DFT results

Crystal	Symmetry	Case	Method	Remark	Result
MgLa2HfO6	P21/c	N substituting for O (site 3 of 3), 8.33% N	mBJ	-	total spin magnetic moment of the cell 1 μ_B; maximum local spin moment 0.549 μ_B
CuCo2Ta	P4/mmm, #123	neutral Ta on the Co site, 32-atom cell, from the pure elements	r²SCAN+rVV10	doubtful: it includes the strain energy of another functional's geometry	E_form 1.70 eV
X1-Lu2SiO5	-	substitutional Li impurity at the Si site, 1 in 4	GGA-PBEsol	-	substitutional energy 9.29 eV
Ga2Ba3	P4/mbm, #127	neutral H at an interstitial site, 40-atom cell	r²SCAN+SOC	-	D(E) averaged from about 0.4 eV below to about 0.4 eV above EF 1.068 states/eV per atom